Simulation summary

Q: What does TASK give for an O vacancy with added H near the interface of amorphous La2O3 on amorphous SiO2 (0.5 Å into the amorphous La2O3 from interface 1) (remark: one site in one model; a metastable level in HSE06; the glass itself may hold the carrier; the passivant doesn't stay bonded at the defect; includes a wider rearrangement of the stack; an unsure charge correction; the same calculation in HSE06 missed its lab check)?
A: The +2/+1 trap level above the valence band edge of amorphous La2O3 is 0.83 eV.